Computed values

Q: What does hybrid DFT (HSE06) give for Zn at a substitutional site next to Sn at a substitutional site in Si-I (in its lowest form at each charge)?
A: The lowest principal value of the elastic dipole (positive if it expands the crystal) (charge -1, Fermi level at the valence band top) is 2.3 eV, the middle principal value of the elastic dipole (positive if it expands the crystal) (charge -1, Fermi level at the valence band top) is 11.0 eV and the highest principal value of the elastic dipole (positive if it expands the crystal) (charge -1, Fermi level at the valence band top) is 11.0 eV.